Calculated properties

When the etch step (*O)2SiF2 + Cl2(g) → (*O)SiClF2 + *OCl (Cl2 breaking the Si-O back bond; once the site has reacted with 1 HF) on amorphous SiO2 with 1.4 free OH per nm² (at the Si that starts bonded to F at 1.58, F at 1.58, O at 1.59 and O at 1.61 Å, whose 1.61 Å bond breaks, 1.45 nm² cell) is calculated with r2SCAN+rVV10 (remark: one patch of a glass that a learned potential made; one site of one small amorphous model; other bonds change too; the surface is metastable, as it has a lower form; charges from the smooth valence density), the AIM atomic charge of the reacting O at the TS geometry is -1.27 e and the AIM atomic charge of the reacting Si at the TS geometry is 3.20 e.